DFT results

## C2N2NbTi3 in #160, silicon dopant on a carbon site (next to 6 Ti), 1 of 8 replaced
r2SCAN results
energy of substitution: 4.04 eV